DFT results

tetragonal Pt-Ni-Ag-Al compound PtNiAgAl3 in P4mm, tetragonal, at the lattice parameters of PtNiCuAl3 by HSE -> density of states within about 0.2 eV of the Fermi energy 0.190 states/eV per atom
orthorhombic ZnGa3Si4 (zinc gallium silicide) in Imm2, orthorhombic by HSEsol -> density of states within about 0.2 eV of the Fermi energy 0.289 states/eV per atom